Computed values

## ZrC (zirconium carbide) (space group Fm3̄m, #225), B bound to the Zr vacancy
PBEsol on rescaled r2SCAN geometries results
remark: not checked against measurements; the lone vacancy reconstructs, with host C displaced off the lattice sites
log10 of the vacancies per host atom needed to trap half of the B (100 °C): -55.2
log10 of the vacancies per host atom needed to trap half of the B (400 °C): -30.8
log10 of the vacancies per host atom needed to trap half of the B (800 °C): -19.5

## VSi₂ (vanadium disilicide) (space group P6₂22, #180), B bound to the V vacancy
DFT-r2SCAN results
remark: not checked against measurements
log10 of the vacancies per host atom needed to trap half of the B (100 °C): -7.2
log10 of the vacancies per host atom needed to trap half of the B (400 °C): -4.5
log10 of the vacancies per host atom needed to trap half of the B (800 °C): -3.2